DFT results

- Ca4Cd2SbAsBi2 in Cm: PET-MAD-S 1.6 (machine-learned potential) (remark: without LO-TO splitting) highest zone-center phonon 237 cm⁻¹
- La2AgSi in Fm-3m, #225: MACE-MPA-0 (machine-learned potential) volume 26.3 Å³ per atom
- HfSi2GeO8 in Cmm2: PBEsol electron effective mass 0.43 electron masses
- ordered Cd0.2Hg0.6Zn0.2S in R3m, #160: Stillinger-Weber (force field) volume 23.9 Å³ per atom
- Ni2InAuSn2 in P-4m2, #115: HSE06 (remark: without LO-TO splitting) highest zone-center phonon 212 cm⁻¹
- BaZnGe3 in I4mm: MACE-MPA-0 (machine-learned potential) (remark: without LO-TO splitting) highest zone-center phonon 181 cm⁻¹
- ordered Mg0.5Cd0.5PtIn in P-4m2, #115, under biaxial strain of +1% in the (001) plane: PBEsol (remark: without LO-TO splitting) highest zone-center phonon 247 cm⁻¹
- SnHfO3 in R3m, #160: PBEsol theoretical band gap 2.66 eV
- NiAuIn4 in P4/mmm, #123: r2SCAN density of states within about 0.2 eV of the Fermi level 0.350 states/eV per atom
- Zr4CO3 in Pm-3m, #221: MS2 formation energy -2.17 eV per atom
- GaAlB2P4 in Amm2, -2% biaxial strain in the (001) plane: vdW-DF2 volume 16.3 Å³ per atom
- GaAlSSe2 in Cc, #9, under biaxial strain of -4.5% in the (001) plane: HSE06 theoretical band gap 3.19 eV
- Sr2AuP in R3m: rMS-RPBEl volume 33.6 Å³ per atom
- ordered ReS0.75Se1.25 in P3m1, #156, cell parameters taken from W4S3Se5: r²SCAN+D3(BJ) density of states within about 0.4 eV of the Fermi level 0.651 states/eV per atom, spin polarisation near the Fermi level 49.64 %, largest spin moment on one atom 0.723 μB
- AgInP2Se5S in P1, #1: evGW0@r²SCAN theoretical smallest direct gap 2.177 eV
- Sc2MoAlGa2 in C2/m: PBEsol density of states within about 0.4 eV of the Fermi level 0.704 states/eV per atom, shear modulus (Hill average) 67.84 GPa, Young's modulus (Hill average) 170.1 GPa, highest zone-centre vibration of the computed cell 398.1 cm⁻¹, energy of mixing from Sc2MoAl3 and Sc2MoGa3 in the R-3m structure -8.246 meV/atom, Poisson's ratio (Hill average) 0.254